First-principles data

When the transition state of the gas-phase ligand exchange NbH3Cp2 + AlCl3 → NbH3CpCl + AlCpCl2 (singlet path, step 1 of 2) is calculated with ωB97X-D3(BJ), the r(Nb–C) of the scissile bond is 2.50 Å, the MBO of the Nb–C bond that breaks in the reaction is 1.07, the r(Al–Cl) of the scissile bond is 2.15 Å, the MBO of the Al–Cl bond that breaks in the reaction is 0.92, the r(Nb–Cl) for the bond made in the reaction is 2.89 Å and the Nb-Cl Mayer bond order (bond formed by the reaction) is 0.33.